{"compound": "M-type LuTaO4", "space_group": "C2/c", "system": "Re_Lu center, 1 out of 4", "method": "HSE06 hybrid DFT", "calculated widest gap in the density of states around EF [eV]": 2.458, "calculated HOMO-LUMO gap [eV]": 1.565, "net spin magnetic moment per cell [Bohr magnetons]": 2}
{"compound": "Bi2Ge3O9", "space_group": "P63/m", "system": "Sr substituting for Bi, 1 in 4", "method": "HSE06 hybrid DFT", "calculated widest gap in the density of states around EF [eV]": 3.501, "calculated HOMO-LUMO gap [eV]": 0.983, "net spin magnetic moment per cell [Bohr magnetons]": 1, "largest local spin magnetic moment μ_spin [Bohr magnetons]": 0.181}
{"compound": "ordered Ga0.25Al0.75P0.75As0.25", "space_group": "Cm", "system": "B_Ga center, 1 out of 4", "method": "DD-RSH-CAM", "calculated widest gap in the density of states around EF [eV]": 2.226, "calculated HOMO-LUMO gap [eV]": 2.226}
{"compound": "CdI2-type NiO2", "system": "Ta_Ni center, 1 out of 9", "method": "WC", "calculated widest gap in the density of states around EF [eV]": 0.656}